Calculated properties

Pd2HgMgO4 (C2/m); MACE-MPA-0 (machine-learned potential); Voigt–Reuss–Hill shear modulus: 17.36 GPa; Young's modulus E in the Hill approximation: 49.02 GPa
La2ScBiO6 (Fm-3m); LAK; me*: 0.95 mₑ